Calculations on K4Cr4Te7Se (space group R3m) with r2SCAN+rVV10 yield a computed energy gap of 0.53 eV.